Al4ZrSiO10 in Amm2 by r²SCAN (remark: doubtful: the cell and its end members may not have kept one structure) -> E_mix (ref. Al2SiO5 and Al2ZrO5, both Cmcm) 23.28 meV atom⁻¹